First-principles data

- O vacancy near the interface of SiO$_2$ on the polar faces of Al$_{0.25}$Ga$_{0.75}$N, 2.6 Å on the a-SiO$_2$ side of interface 1, Al$_{0.25}$Ga$_{0.75}$N(0001) metal face, site bonded to 2 Si atoms: HSE06 hybrid DFT (remark: one site in one model; this method missed its lab check; includes rebonding) ΔQ (+2/0) 10.7 amu^½ Å
- amorphous InGaZnO4 (cooled at 3 K/ps), O atom (bonded to 1 In, 1 Ga and 1 Zn; 2.24 Å from the defect) at an O vacancy (charge +2; the missing O was bonded to 1 In, 1 Ga and 1 Zn; nearest metals In at 2.1 Å, Ga at 2.4 Å, Zn at 2.7 Å, Ga at 3.6 Å and Ga at 3.7 Å): LAK on r2SCAN geometries (remark: such values missed their lab check; a learned potential made the glass; includes a lasting rearrangement of the glass) ¹⁷O quadrupole coupling constant (C_Q) 4.97 MHz
- tetragonal SrTiO$_3$ (#140), tungsten-on-titanium substitution, μ$_{tot}$(q = +2) = 0 μB, μ$_{tot}$(q = +1) = 1 μB: r2SCAN meta-GGA (remark: one charge would lose its carrier to a band; depends on the cell's size; may include a distortion of the host itself) ΔQ (+2/+1) 2.16 amu^½ Å, maximum displacement of any atom between the q = +2 and q = +1 geometries 0.09 Å
- the reaction SiH3Cl* → SiH2Cl* + H* on Si-terminated tetragonal MoSi2(112) precovered with 16.9 F per nm², 1.24 nm² cell: rev-vdW-DF2 (remark: this method missed its lab check on clean surfaces' barriers; the surface itself rearranges; the layer has a lower arrangement that the search missed; the layer rearranges into a higher form than its reference, and a lower one may exist; may include a further rebuilding of the surface) activation energy (E$_a$) relative to the adsorbed reactant state 1.84 eV
- monoclinic HfO$_2$, sulfur–tungsten defect pair (S$_{O}$–W$_{Hf}$), charge -1, spin 3/2, on the O site with 3 Hf at a mean 2.08 Å, about C1 symmetry, nucleus: Hf with 7 O at 2.05 to 2.31 Å, 3.13 Å from the atom with the most spin: HSE06 hybrid DFT (remark: hardly checked against measurements for such a metal; the isotropic part lacks core polarization) ¹⁷⁷Hf Fermi contact hyperfine interaction 5.95 MHz, ¹⁷⁷Hf anisotropic hyperfine parameter b (A∥ = a + 2b) -0.13 MHz
- amorphous Ta3N5, reaction Ta-N + HCl → Ta-Cl + H-N of one molecule with one Ta-N bond, at one 1.97 Å bond picked for a low transition state, with the attacked Ta bonded to 5 N, and the leaving N to 3 Ta at angles of 100° and 135° to the bond: PBE0-D3(BJ) on r2SCAN+rVV10 geometries (remark: a learned potential made the glass; the molecule falls apart with no barrier; the attacked bond doesn't fully break) theoretical HOMO–LUMO gap of the product cell at Γ 2.60 eV
- amorphous SiO$_2$ with an OH coverage of 4.1 nm⁻², etch step (*O)2SiF2 + HF(g) + NH3(g) → (*O)SiF3 + *OH + NH3(g) (HF breaking the Si-O back bond, with NH3 as the proton's relay), Si site, starting bonds (Å): F 1.58, F 1.58, O 1.59, O 1.61, cell 1.45 nm²: ωB97M-V//r2SCAN+rVV10 (remark: not checked against measurements; one patch of a glass that a learned potential made; one site of one small amorphous model; the product is barely a minimum; the reference surface relaxed to a lower form; the surface is metastable, as it has a lower form) reaction energy from the separated reactants to the adsorbed products, before desorption -1.03 eV
- reaction Al(CH3CH(CH2)CH3)3Cl* + ZrCpCl2* → Al(CH3CH(CH2)CH3)2Cl* + Zr(CH3CH(CH2)CH3)CpCl2* on Al-terminated D023-ZrAl3(110): optB88-vdW//rev-vdW-DF2 (remark: the same calculation in rev-vdW-DF2 missed its lab check) activation barrier with respect to the separately adsorbed reactants 1.45 eV
- hydroxylated monoclinic ZrO2(-111), with 4.5 bridging OH per nm², C atom (bonded to 3 H and C; one of 4 alike) of intact adsorbed SiH3(NiPr2), coverage 0.75 per nm²: r2SCAN+rVV10 (remark: a bond of the surface opens) C–H bond length 1.09 Å, carbon–carbon bond length 1.53 Å, vertical position with respect to the top non-H surface atom prior to adsorption 2.6 Å
- hexagonal ZrB$_2$ (#191), vacancy-mediated rhodium diffusion, on the Zr sublattice, in a pair with one Zr vacancy: optB86b-vdW on r2SCAN geometries (remark: not checked against measurements; activation energies built on it missed their lab check) in-plane migration barrier, (001) plane 4.68 eV, highest saddle-point energy for solute jumps, relative to the most stable solute–vacancy pair 2.50 eV
- aqueous cleavage of the Ge-Ge bond of GeH2-Ge on an edge of a ten-atom cage cut from germanium and capped with H, as on a (100) face (a cluster model of germanium) by water, direct pathway with no adduct intermediate, in pure water, 3 extra water molecules treated explicitly: ωB97M-V/C-PCM//B3LYP-D4 (remark: this method missed its lab check; the change with temperature is unreliable; rough, as its top isn't a saddle; ωB97M-V's barriers for Ge and SiGe are far above those from measured etch rates) per-bond log10 TST rate (rate in s⁻¹) in water alone at T = 80 °C -14.2, per-bond log10 TST rate (rate in s⁻¹) in water alone at T = 160 °C -10.6
- sinoite (Si$_2$N$_2$O), boron–phosphorus defect pair (B$_{Si}$–P$_{Si}$), charge -1, spin 1/2, about C1 symmetry, nucleus: P with 1 O at 1.65 Å and 3 N at 1.68 to 1.74 Å, part of the defect and with the most spin: PBEsol on HSE06 geometries (remark: this charge is never the stable one) atomic spin population (Voronoi partitioning) 0.385 electrons
- the aqueous cleavage of the Y-O bond of YCl2(H2O)-OY(OH)2(H2O) (a cluster model of Y2O3) by H3PO4, 3 further explicit waters, etchant at 1 mol/L, a path on which the metal first binds the new group: LC-ωPBE-D3(BJ)/SMD//B3LYP-D4 (remark: this method missed its lab check; includes the metal's uptake of water; the metal may hold too few waters; forms with a further bridge, which can be much lower, were left out) ΔG‡(TS2) with respect to the separated reactants for Y–O bond formation at 25 °C -171.5 kJ mol⁻¹, second-intermediate free energy referenced to the free reactants (bond not yet broken, entering group other than water bonded to the metal, 25 °C) -188.1 kJ mol⁻¹, G(TS3, H transfer) − G(isolated reactants) at 25 °C -147.7 kJ mol⁻¹
- AlN(0001) slab at 75 % F coverage, counted per top-layer Al, etch step *AlF + *N + HF(g) + HF(g) → *AlF-F + *N-H + HF(g) (HF splitting its H-F bond over AlF and N, with a second HF as the proton's relay), N–Al = 1.91/1.93/1.94/1.95 Å for one N of the site before the step, 1.00 nm² supercell: HSE06-D3(BJ)//r2SCAN+rVV10 (remark: one edge is a state of the slab's back; the polar slab has an unscreened field) theoretical initial thin-slab band gap including surface states 3.95 eV, position of the slab's highest filled level prior to reaction, with the vacuum level set to zero -9.03 eV, E$_{LUMO}$ (slab, before reaction, vs. vacuum) -5.08 eV
- amorphous Ga-Zn oxide (Ga:Zn = 1:2), O atom (bonded to 4 Zn; 3.93 Å from the defect) at an O vacancy (charge +2; the missing O was bonded to 1 Ga and 3 Zn; nearest metals Zn at 2.3 Å, Zn at 2.8 Å, Zn at 3.3 Å, Zn at 3.3 Å and Zn at 3.6 Å): HSE06 on r2SCAN geometries (remark: such values missed their lab check; a learned potential made the glass; includes a lasting rearrangement of the glass) ¹⁷O quadrupole coupling constant (C_Q) 3.90 MHz
- amorphous In-Ga-Zn oxide (In:Ga:Zn = 1:3:2), O atom (of a hydroxyl; neighbours Ga at 1.95 Å (which has 4 O), Zn at 2.00 Å (5 O), Zn at 2.22 Å (4 O); H at 1.003 Å; 1.0 Å from the defect) at interstitial H (charge +1; as a hydroxyl; nearest metals Ga at 2.3 Å, Zn at 2.4 Å, Zn at 2.5 Å, Zn at 2.7 Å and Ga at 2.9 Å): r2SCAN with half a core hole (remark: such values missed their lab check; a learned potential made the glass; includes a lasting rearrangement of the glass) O K-edge XAS onset shift vs. the same atom in the defect-free structure 1.73 eV, O K-edge XAS centroid shift vs. the same atom in the defect-free structure 1.65 eV
- Si(100)-(2×1) with every dimer capped by one NH$_2$ and one H, the NH$_2$ groups aligned on one side of the row, F atom (bonded to Si of the surface; one of 2 alike) of reacted XeF2 (split into Xe (with no bond to the surface) and 2 × F (on Si)), 0.85 nm⁻² coverage: r2SCAN ΔSCF on r2SCAN+rVV10 geometries (remark: not checked against measurements; other products may be lower) F 1s binding energy shift relative to F bonded to Xe in gas-phase XeF$_2$ -1.46 eV, initial-state component of the F 1s binding energy shift with respect to F bound to Xe in gaseous XeF$_2$ -0.37 eV, electronic relaxation part of the fluorine 1s XPS shift, referenced to F attached to Xe in XeF$_2$ vapour -1.09 eV
- rutile GeO2 (P42/mnm), Ag on Ge's site, charge -1, spin 1, about D2h symmetry, nucleus: Ag with 6 O at 2.04 to 2.06 Å, part of the defect and with the most spin: DD-PBE0 on HSE06 geometries (remark: transition-metal guests' couplings missed their lab check; the orbital term is left out, and may be large) anisotropic ¹⁰⁷Ag hyperfine constant b (A$_∥$ = a + 2b) 3.11 MHz
- wurtzite ZnO (#186), nitrogen–sodium defect pair (N$_{O}$–Na$_{Zn}$), charge +2, spin 1, about C1 symmetry, nucleus: N with 1 O at 1.25 Å, 2 Zn at 2.08 to 2.10 Å and 1 Na at 2.77 Å, part of the defect and with the most spin: r2SCAN on HSE06 geometries C$_Q$(¹⁴N) 2.12 MHz, atomic spin population (Voronoi partitioning) 1.129 electrons
- F-43m CdTe containing 4.5×10²⁰ cm⁻³ of Sb_Te defects (3.12% of Te sites), periodic doping, neutral charge state, lattice vectors held at pristine r2SCAN+rVV10 values, SOC off: TASK on r2SCAN geometries (remark: not checked against measurements) Fermi level position below the valence band maximum of the undoped host at the same hole concentration with a jellium background 0.127 eV
- hexagonal VN (#187), vacancy-mediated beryllium diffusion, on the N sublattice, in a pair with one N vacancy: RPBE on r2SCAN geometries (remark: not checked against measurements; a structure wasn't relaxed in its final electronic state) solute–vacancy binding energy (positive = attractive) 1.09 eV
- ZrSiO4 (I41/amd), P on Si's site next to a vacancy of Si, in its lowest form at each charge: HSE06 hybrid DFT (remark: not checked against measurements) lowest principal value of the force dipole tensor at defect charge q = -3, Fermi level at the top of the valence band (positive when it dilates the crystal) 14.9 eV, elastic dipole tensor, middle principal component, q = -3, E$_F$ at VBM, positive if the defect expands the lattice 15.2 eV, highest principal component of the elastic dipole tensor, P$_{max}$ (charge state -3, Fermi level at the valence band maximum, positive for expansion of the host) 20.9 eV
- fluorinated bixbyite Y$_2$O$_3$(111) (3.1 bridging F/nm²) after adsorption of 1.0 HF/nm², removal of one surface atom as H2O(g), surface unit cell of 1.94 nm²: RPBE//r2SCAN+rVV10 (remark: not checked against measurements; an upper bound) E$_{rem}$, lowest value among the sites found, any ligands sourced from the surface 3.56 eV
- C interstitial near the interface of SiO$_2$ on the (0001) and (000-1) faces of 4H-SiC, model 3, 5.4 Å into the 4H-SiC from interface 2, the C face, (000-1), of 4H-SiC against SiO2, bonded to 1 C + 2 Si at charge +2, bonded to 4 Si at charge -2, Fermi level at the VBM of 4H-SiC, against graphite: HSE06 hybrid DFT (remark: one site in one model; not checked against measurements) defect formation energy in charge state +2 4.16 eV, defect formation energy in charge state +1 4.94 eV, defect formation energy in charge state 0 6.47 eV, defect formation energy in charge state -1 9.14 eV
- gaseous ScH(NEtMe), name: (ethylmethylamido)hydridoscandium: ωB97M-V//ωB97X-D3(BJ) (remark: not checked against measurements) adiabatic EA with rearrangement of the anion 0.56 eV
- cubic Pt (#225), large 1-ML-high island on the (100)-oriented surface, non-reconstructed, 0 K Wulff shape, step directions considered: [010] and [011]: r2SCAN+rVV10 on rescaled PBEsol geometries (remark: this method missed its lab check; not converged with the slab's thickness or the k-mesh; sensitive to numerical error, as the lowest step costs so little) island shape anisotropy (largest width over smallest width) 1.41, total length of steps along [010], normalized to the island perimeter 0.0 %, total length of steps along [011], normalized to the island perimeter 100 %
- solid C9H27B3N6 (SMILES CN(C)B1N(C)B(N(C)C)N(C)B(N(C)C)N1C), molecular crystal, space group P-1, 2 formula units per primitive cell: rev-vdW-DF2 (remark: this method missed its lab check on differences between like compounds) zero-point contribution to ΔH$_{sub}$ -4.4 kJ mol⁻¹
- Sb$_2$Te$_3$, struck Te lattice atom, tetradymite structure, 6 bonded Sb neighbours, 140-atom simulation cell, 0 K, lattice from r2SCAN+rVV10, PKA velocity along [0.61 -1 0.39 -0.08], misaligned 37° from the nearest bond direction, straight-line closest approach 1.6 Å to the Te atom 4.0 Å downstream, single MD trajectory after a 20.6 eV recoil: r2SCAN molecular dynamics (remark: an atom ends near the limit at which its site counts as vacant) number of Sb lattice sites left unoccupied 2, number of Te lattice sites left unoccupied 0.00
- Li/Sc co-doped rocksalt ZnO with 8.33% Li and 8.33% Sc on the cation sites, zero external stress, random alloy modelled by one Zn$_{40}$Li$_4$Sc$_4$O$_{48}$ SQS: DFT (PBEsol) (remark: not checked against measurements) a-axis lattice constant 4.270 Å
- bare Ge(100), with buckled dimers (p(2×2)), N atom (bonded to 2 C and Si, and to Ge of the surface; one of 2 alike) of intact adsorbed SiH(NMe2)3, coverage 0.78 per nm²: HSE06 ΔSCF on r2SCAN+rVV10 geometries (remark: not checked against measurements) N 1s binding energy shift with respect to N bound to 2 C and one Si in gaseous tris(dimethylamino)silane 1.33 eV
- adsorbate-free Ir (111) facet, Ru atom (in O3Ru; bonded to 3 O, and to Ir of the surface) of the adsorbed product of the step RuO4 → RuO3* + O*, 0.98 nm⁻² coverage: r2SCAN+rVV10 (remark: the product may have lower forms) length of the shortest ruthenium–oxygen bond 1.67 Å, longest Ru–O bond 1.82 Å, adsorbate–surface Ru–Ir bond length 2.52 Å, vertical position with respect to the top non-H surface atom prior to adsorption 2.3 Å
- the reaction (CH3)2NNH2* → N(CH3)2* + NH2* on Ru(0001) precovered with 0.6 cymene per nm², 1.59 nm² cell, cymene: p-cymene: harmonic transition-state theory on optB88-vdW//rev-vdW-DF2 (remark: the same calculation in rev-vdW-DF2 missed its lab check on clean surfaces' barriers; may be too fast, as any rise to the separated fragments isn't counted) log10(k$_f$/s⁻¹) at 200 °C 11.0, log10(k$_f$/s⁻¹) at 300 °C 11.4, log10(k$_f$/s⁻¹) at 400 °C 11.7